Computed values

Crystal; Space group; System; Functional; Result
pyrite-type PbO2 (100) surface; -; terminated by half a plane of O over Pb and, on the other side, terminated by half a plane of O over O; DFT-r2SCAN; "mean surface energy γ 0.81 J m-2; average isotropic surface stress (positive = tensile) -1.3 N/m"
ZnCu6Mn; C2/m; -; r²SCAN + SOC; "Mn orbital moment for magnetization along the b axis 0.011 μB; local orbital moment on Mn with [1 0 −0.18] as the spin quantisation axis 0.011 μB"
Ni13Pt3; Amm2; -; r²SCAN + SOC; "magnetocrystalline anisotropy constant 0.58 MJ/m³; anisotropy energy E_ani 0.051 meV per magnetic atom; anisotropy field 2.1 T; magnetic hardness parameter κ 1.22; theoretical maximum energy product 97 kJ/m³"
In2Ir4Mg2B; I4/mmm; -; DFT-r2SCAN; "size of the Ir NMR quadrupolar coupling C_Q 479 MHz; highest NQR transition frequency for Ir 254 MHz"